ordered Ba0.25Sr0.5Ca0.25S (Cmmm, orthorhombic) by CAM-B3LYP -> alloy formation enthalpy from the Cmmm parent compounds BaSr3S4 and BaCa3S4 -4.618 meV per atom